First-principles data

- gaseous HfCl4(AsH3), name: (arsine)tetrachlorohafnium: binary-encounter-Bethe (BEB) theory on G0W0 levels//ωB97X-D3(BJ) (remark: not checked against measurements) total electron-impact ionization cross section at 100 eV 21.7 Å², total electron-impact ionization cross section at 200 eV 16.5 Å², total electron-impact ionization cross section at 500 eV 9.40 Å², total electron-impact ionization cross section at 1000 eV 5.62 Å²
- gaseous V(NtBu)F3, name: (tert-butylimido)trifluorovanadium: binary-encounter-Bethe (BEB) theory on Hartree-Fock orbitals with an ωB97M-V threshold (remark: not checked against measurements; its ionization threshold is unsure) total electron-impact ionization cross section at 100 eV 16.6 Å², total electron-impact ionization cross section at 200 eV 14.3 Å², total electron-impact ionization cross section at 500 eV 8.98 Å², total electron-impact ionization cross section at 1000 eV 5.60 Å²
- gaseous TMDSO, name: 1,1,3,3-tetramethyldisiloxane: binary-encounter-Bethe (BEB) theory on G0W0 levels//ωB97X-D3(BJ) (remark: not checked against measurements) total electron-impact ionization cross section at 100 eV 20.6 Å², total electron-impact ionization cross section at 200 eV 16.1 Å², total electron-impact ionization cross section at 500 eV 9.31 Å², total electron-impact ionization cross section at 1000 eV 5.61 Å²
- gaseous IrO2F2, name: difluorodioxoiridium: binary-encounter-Bethe (BEB) theory on G0W0 levels//ωB97X-D3(BJ) (remark: not checked against measurements) total electron-impact ionization cross section at 100 eV 10.0 Å², total electron-impact ionization cross section at 200 eV 8.99 Å², total electron-impact ionization cross section at 500 eV 5.83 Å², total electron-impact ionization cross section at 1000 eV 3.69 Å²